First-principles data

NaBiSeTe (R3m); DFT-PBEsol; static dielectric constant 37
MgZnSnO4 (Imma); DFT-PBEsol; static dielectric constant 10
SrCaO2 (R-3m); DFT-PBEsol; static dielectric constant 18
Sr2AsI (R-3m); DFT-PBEsol; static dielectric constant 12
KBe2BO3F2 (R32); DFT-PBEsol; static dielectric constant 6
MgZnCdHgSe4 (I-4); DFT (r2SCAN) (remark: doubtful); static dielectric constant 11
Ruddlesden-Popper K3Zn2F7, +0.8% equibiaxial strain in (100); DFT-PBEsol; static dielectric constant 9
CuAlSeS (Pm); r2SCAN+D4; static dielectric constant 6
MoWN4 (Pmm2); DFT-PBEsol; static dielectric constant 14
Cu2ZnI4 (P-42m); DFT-PBEsol; static dielectric constant 7
HfPbGe2O8 (Cmmm); DFT-PBEsol (remark: doubtful); static dielectric constant 19
HfTiSi2S8 (I-4m2), uniaxial strain ∥ [100]: -0.75%; DFT (r2SCAN); static dielectric constant 18